DFT (r2SCAN) run on Al₃PAsSb (space group Cm, no. 8) (remark: doubtful) finished: hole mass (harmonic mean over directions) = 0.408 m_e
r²SCAN+D3(BJ) run on SrGaTaO5 (space group C2/c) finished: hole mass (harmonic mean over directions) = 2.578 m_e
DFT-PBEsol run on Al3P2As (space group P3m1) finished: hole mass (harmonic mean over directions) = 0.307 m_e, shear modulus (Hill average) = 43.79 GPa, Young's modulus (Hill average) = 111.5 GPa, elastic constant C11 = 148.7 GPa, elastic constant C12 = 52.89 GPa
MN15-L run on Na₂InBiCl₆ (space group R3, no. 146) (remark: doubtful) finished: hole mass (harmonic mean over directions) = 2.176 m_e
GLLB-SC run on HfSeH2 (space group I4mm) finished: hole mass (harmonic mean over directions) = 0.280 m_e
DFT (r2SCAN) run on B6Sb5P (space group P31m) finished: hole mass (harmonic mean over directions) = 0.287 m_e, highest zone-centre vibration of the computed cell = 687.7 cm⁻¹, energy of mixing from BP and BSb in the P63mc structure = 37.30 meV/atom
rMS-RPBEl run on LiTaRuGe (space group F4̄3m, no. 216) finished: hole mass (harmonic mean over directions) = 0.588 m_e
PBEsol+D3(BJ) run on CdZn3SeTe3 (space group Amm2) finished: hole mass (harmonic mean over directions) = 0.189 m_e, shear modulus (Hill average) = 21.46 GPa, Young's modulus (Hill average) = 57.08 GPa, Poisson's ratio (Hill average) = 0.330, longitudinal speed of sound in a polycrystal = 3.774 km/s
DFT (LDA) run on CsKAg₂Te₂ (space group P3̄m1, no. 164) finished: hole mass (harmonic mean over directions) = 0.100 m_e
AM05 run on Ca₆SeTe₂S₃ (space group C2, no. 5) finished: hole mass (harmonic mean over directions) = 0.399 m_e
BEEF-vdW run on Mg₃In₂O₆ (space group R3m, no. 160) (remark: doubtful) finished: hole mass (harmonic mean over directions) = 2.704 m_e
sX-LDA run on In₂Ga₂P₃Sb (space group Cmm2, no. 35) finished: hole mass (harmonic mean over directions) = 0.121 m_e
DFT-PBEsol run on Mg2PbSnTe4 (space group Pmm2) finished: hole mass (harmonic mean over directions) = 0.210 m_e, shear modulus (Hill average) = 25.97 GPa, Young's modulus (Hill average) = 65.85 GPa, Poisson's ratio (Hill average) = 0.268, longitudinal speed of sound in a polycrystal = 3.611 km/s
DFT (r2SCAN) run on Pb₄ZnS₃Se₂ (space group I4mm, no. 107) finished: hole mass (harmonic mean over directions) = 0.670 m_e
r²SCAN+D3(BJ) run on Ga₂TeS₄ (space group C2/m, no. 12) finished: hole mass (harmonic mean over directions) = 0.655 m_e, highest zone-centre vibration of the computed cell = 408.1 cm⁻¹
hybrid DFT (HSE06) run on Sn₂GeSe₂S (space group Cm, no. 8) finished: hole mass (harmonic mean over directions) = 0.187 m_e, energy of mixing from Sn2GeSe3 and Sn2GeS3 in the P3m1 structure = 0.941 meV/atom
DFT (r2SCAN) run on Ba₃MgSe₄ (space group Pm3̄m, no. 221) finished: hole mass (harmonic mean over directions) = 0.418 m_e
DFT (r2SCAN) run on Na2AcBiSe4 (space group P2/m) finished: hole mass (harmonic mean over directions) = 0.521 m_e
DFT-PBEsol run on AgInGeTe4 (space group I-4) finished: hole mass (harmonic mean over directions) = 0.169 m_e, shear modulus (Hill average) = 12.18 GPa, Young's modulus (Hill average) = 31.52 GPa, elastic constant C11 = 38.70 GPa, elastic constant C12 = 12.98 GPa, elastic constant C13 = 23.11 GPa
DFT-PBEsol run on Pb6CdSTe6 (space group R3m) finished: hole mass (harmonic mean over directions) = 0.171 m_e, shear modulus (Hill average) = 21.43 GPa, Young's modulus (Hill average) = 55.98 GPa, elastic constant C11 = 75.27 GPa, elastic constant C12 = 32.30 GPa
r²SCAN+D3(BJ) run on ScZnInO4 (space group Imma) (remark: doubtful) finished: hole mass (harmonic mean over directions) = 3.517 m_e
AM05 run on Pb₂HfOS₃ (space group Immm, no. 71) finished: hole mass (harmonic mean over directions) = 0.271 m_e
DFT (r2SCAN) run on Al₄GeAs₂Se (space group I4̄2m, no. 121) (remark: doubtful) finished: hole mass (harmonic mean over directions) = 0.542 m_e
r²SCAN+D3(BJ)-ATM run on Rh₄As₄SO₃ (space group Cm, no. 8) finished: hole mass (harmonic mean over directions) = 0.675 m_e